Ga2 In1 P3 [Cmc2_1, no. 36], (110) face, 3.9 Å film; r²SCAN; ionization potential (IP) 5.91 eV
SnSi5C6 [P3m1]; PET-OMat-S (machine-learned potential); elastic constant C44 135.4 GPa
In2Ga2AlSb5 [C2], Pb substituting for Ga (site 2 of 2), 1 in 6; r²SCAN; calculated energy separation between the highest filled and lowest empty states 0.000 eV
Li2AgGe [Fm-3m], (110) surface, 8.7 Å film; r²SCAN; DOS within ~0.2 eV of E_F 0.369 states/eV per atom
Hf1 Sr1 Te6 [Amm2, no. 38], isolated sheet, 1 layer; PBE+D3(BJ); mean nearest-neighbour distance 3.061 Å; distance between the outermost atomic planes 9.214 Å; a 4.254 Å; cell length b 4.334 Å
Nd1 Rh2 Si2 [I4/mmm, no. 139], (100) face, 6.1 Å film; PBEsol; work function 4.11 eV
Ti3NbN4 [P4/mmm], neutral N vacancy (next to 4 Nb and 2 Ti), 32-atom cell, from the pure elements; PBE; E_form 1.43 eV
O8 Sn3 Ti1 [C222, no. 21]; r2SCANh; calculated largest energy gap near the Fermi level 3.867 eV; calculated energy separation between the highest filled and lowest empty states 3.867 eV